Calculations on LaNiSb (space group P6₃/mmc) with WC yield a DOS within ~0.2 eV of EF of 0.528 states/eV per atom.

With r²SCAN, we obtain for Ti2WPt3 (space group P3m1) (at 6 GPa) (remark: doubtful: the average over energy may be far from the value at the Fermi level itself, and can even change the other way) a DOS within ~0.2 eV of EF of 0.699 states/eV per atom.